Calculated properties

| compound | space group | case | functional | remark | result |
|---|---|---|---|---|---|
| NaRhSe2 | R3m | - | DFT (LDA) | - | energy of formation -0.69 eV/atom |
| Al2AsSb | C2/m | Si at the Sb position, 1 in 18 | DFT-PBEsol | - | density of states within about 0.4 eV of the Fermi level 0.376 states/eV per atom |
| K2CoS2 | Ibam | Rb substituting for K, 1 in 12 | r2SCAN+rVV10 | not the ground state | net spin moment of the cell 18 μB; largest spin moment on one atom 2.456 μB |
| fergusonite LuNbO4 | C2/c | - | DFT (r2SCAN) | - | volume 11.9 Å³/atom |
| Ba2MgS2I2 | I4/mmm | - | hybrid DFT (HSE06) | - | energy of formation -2.01 eV/atom |
| Cd4HgSe5 | I-4m2 | (100) face, 8.6 Å film | PET-OMat-S (machine-learned potential) | - | surface energy 0.23 J/m2 |
| TaSn2S4Se2 | P1 | neutral vacancy on the Sn sublattice (next to 3 S and 3 Se), 36-atom cell, from the pure elements | TM | doubtful: it includes the strain energy of another functional's geometry | defect formation energy 2.69 eV |
| SrAuF4 | I4/mcm | Cl substituting for F, 1 in 16 | DFT-PBEsol | - | density of states within about 0.4 eV of the Fermi level 0.438 states/eV per atom |